Calculated properties

Q: What does CCSD(T)//ωB97X-D3(BJ) give for the gas-phase ligand exchange Mo(CH3)Cl4 + Al(CH3)3 → Mo(CH3)2Cl3 + Al(CH3)2Cl (remark: not checked against measurements)?
A: The reaction enthalpy at 298 K is -92.1 kJ/mol.

Q: What does PBE0-D3(BJ)//ωB97X-D3(BJ) give for the homogeneous gas-phase protolytic reaction between SnCl4 and PH3 producing Sn(PH2)Cl3 and HCl?
A: The reaction enthalpy at 298 K is 16.7 kJ/mol.

Q: What does PW6B95-D3(BJ)//ωB97X-D3(BJ) give for the vapor-phase conversion of NiCl2 into NiH(SH)Cl2 via H2S oxidative addition (remark: the same calculation in ωB97M-V missed its lab check on transition metals' reaction enthalpies; spin-contaminated; a species has a lower, rearranged form)?
A: The reaction enthalpy at 298 K is 172.4 kJ/mol.

Task: estimate the ωB97M-V//ωB97X-D3(BJ) result for the ligand redistribution TiI4(g) + In(CH3)3(g) → Ti(CH3)I3(g) + In(CH3)2I(g) (remark: not checked against measurements).
Answer: reaction enthalpy at 298 K -40.9 kJ/mol, Gibbs energy of reaction at 100 °C and 1 bar -45.9 kJ/mol, Gibbs energy of reaction at 200 °C and 1 bar -48.2 kJ/mol, Gibbs energy of reaction at 300 °C and 1 bar -50.7 kJ/mol and Gibbs energy of reaction at 400 °C and 1 bar -53.3 kJ/mol

Q: What does r²SCAN-D4//ωB97X-D3(BJ) give for the gas-phase ligand exchange MoBr4 + SiCl4 → MoBr3Cl + SiBrCl3 (remark: not checked against measurements)?
A: The reaction enthalpy at 298 K is 14.1 kJ/mol.

Task: estimate the PBE0-D3(BJ)//ωB97X-D3(BJ) result for the gas-phase protolysis AlH2F + H2 → AlH3 + HF.
Answer: reaction enthalpy at 298 K 169.1 kJ/mol

Q: What does PW6B95-D3(BJ)//ωB97X-D3(BJ) give for the gas-phase oxidative addition Pt(CH3)2(CO) + H2O → PtH(CH3)2(OH)(CO) (remark: the same calculation in ωB97M-V missed its lab check on transition metals' reaction enthalpies; a species has a lower, rearranged form)?
A: The reaction enthalpy at 298 K is 58.8 kJ/mol.

Task: estimate the PW6B95-D3(BJ)//ωB97X-D3(BJ) result for the gas-phase reaction of Rh(cod)Cp with PH3 giving Rh(PH2)(cod) and cyclopentadiene (cod: 1,5-cyclooctadiene) (remark: the same calculation in ωB97M-V missed its lab check on transition metals' reaction enthalpies).
Answer: reaction enthalpy at 298 K 146.5 kJ/mol

Task: estimate the PW6B95-D3(BJ)//ωB97X-D3(BJ) result for the ligand redistribution TiHF3(g) + BH3(g) → TiH2F2(g) + BH2F(g) (remark: not checked against measurements).
Answer: reaction enthalpy at 298 K 63.6 kJ/mol

Q: What does r²SCAN-D4//ωB97X-D3(BJ) give for the gas-phase protolysis Hf(N(CH3)2)4 + (CH3)3CNH2 → Hf((CH3)3CNH)(N(CH3)2)3 + HN(CH3)2 (remark: the same calculation in ωB97M-V missed its lab check on transition metals' reaction enthalpies)?
A: The reaction enthalpy at 298 K is -0.8 kJ/mol.

Task: estimate the PBE0-D3(BJ)//ωB97X-D3(BJ) result for SiH(CH3)3 + GeH2 → CH3Si(CH3)2GeH3 (insertion, gas phase).
Answer: reaction enthalpy at 298 K -189.2 kJ/mol

Task: estimate the r²SCAN-D4//ωB97X-D3(BJ) result for the ligand redistribution NiCl2(g) + In(CH3)3(g) → Ni(CH3)Cl(g) + In(CH3)2Cl(g) (remark: not checked against measurements).
Answer: reaction enthalpy at 298 K -0.4 kJ/mol

Task: estimate the PBE0-D3(BJ)//ωB97X-D3(BJ) result for the gas-phase ligand exchange Cu(dmap)2 + Al(CH3)3 → Cu(dmap)(CH3) + Al(dmap)(CH3)2 (dmap: 1-dimethylamino-2-propoxide) (remark: not checked against measurements).
Answer: reaction enthalpy at 298 K -67.4 kJ/mol

Q: What does PBE0-D3(BJ)//ωB97X-D3(BJ) give for the homogeneous gas-phase Ta((CH3)3CN)(N(CH3)2)3 + Si2H6 reaction producing Ta(SiH3NC(CH3)3)(N(CH3)2)3(SiH3) (remark: not checked against measurements)?
A: The reaction enthalpy at 298 K is -19.2 kJ/mol.

Q: What does ωB97M-V//ωB97X-D3(BJ) give for the gas-phase ligand exchange Ir(EtCp)(cod) + AlH3 → IrH(cod) + AlH2(EtCp) (cod: 1,5-cyclooctadiene) (remark: not checked against measurements)?
A: The reaction enthalpy at 298 K is 154.9 kJ/mol, the Gibbs energy of reaction at 100 °C and 1 bar is 133.3 kJ/mol, the Gibbs energy of reaction at 200 °C and 1 bar is 127.0 kJ/mol, the Gibbs energy of reaction at 300 °C and 1 bar is 120.5 kJ/mol and the Gibbs energy of reaction at 400 °C and 1 bar is 114.0 kJ/mol.

Task: estimate the ωB97M-V//ωB97X-D3(BJ) result for the ligand redistribution ScH2Br(g) + SiH4(g) → ScH3(g) + SiH3Br(g) (remark: not checked against measurements).
Answer: reaction enthalpy at 298 K 144.1 kJ/mol, Gibbs energy of reaction at 100 °C and 1 bar 144.3 kJ/mol, Gibbs energy of reaction at 200 °C and 1 bar 144.3 kJ/mol, Gibbs energy of reaction at 300 °C and 1 bar 144.2 kJ/mol and Gibbs energy of reaction at 400 °C and 1 bar 144.1 kJ/mol